Simulation summary

According to ωB97M-V/SMD//B3LYP-D4 with no outer waters, the aqueous species SbF(OH)<sub>3</sub>⁻ (see-saw coordination, S = 0 state) has an IAO net charge q(Sb) of 1.58 e, an IAO charge on the F ligand of -0.77 e, an average intrinsic atomic orbital (IAO) charge per OH ligand of -0.60 e and an IAO charge on the most positive H of 0.383 e.